crystal & symmetry & method & result \\
\hline
tetragonal Ba$_{2}$HfO$_{4}$ & I4/mmm & r2SCAN & crystal density 7.34 g/cm3; energy above the convex hull of competing phases -10 meV per atom; cohesive energy 6.54 eV per atom \\
Tl3Cu3Ta2S8 & C2 & r2SCAN & crystal density 5.87 g/cm3; energy above the convex hull of competing phases -8 meV per atom; cohesive energy 4.38 eV per atom \\
cubic Ir$_{2}$BeSi & Fm$\bar{3}$m & r2SCAN & crystal density 14.80 g/cm3; cohesive energy 6.36 eV per atom; DOS(E$_{F}$) 0.267 per eV per atom \\
orthorhombic oxalonitrile & Pbca & r2SCAN & crystal density 1.23 g/cm3; energy above the convex hull of competing phases 736 meV per atom; cohesive energy 5.47 eV per atom \\
tetragonal LaHfPt & I4/mmm & r2SCAN & crystal density 11.28 g/cm3; energy above the convex hull of competing phases 110 meV per atom; cohesive energy 6.14 eV per atom; DOS(E$_{F}$) 0.76 per eV per atom \\
cubic AuBi$_{2}$ & Pa$\bar{3}$ & r2SCAN & crystal density 12.04 g/cm3; energy above the convex hull of competing phases 3 meV per atom; cohesive energy 2.67 eV per atom; DOS(E$_{F}$) 0.49 per eV per atom \\
mitrofanovite Pt$_{3}$Te$_{4}$ & - & vdW-DF-cx & crystal density 11.16 g/cm3; energy above the convex hull of competing phases -6 meV per atom; DOS(E$_{F}$) 0.30 per eV per atom \\
cubic PaZrTc$_{2}$ & Fm$\bar{3}$m & r2SCAN & crystal density 11.39 g/cm3; energy above the convex hull of competing phases 55 meV per atom; cohesive energy 6.49 eV per atom; DOS(E$_{F}$) 0.69 per eV per atom \\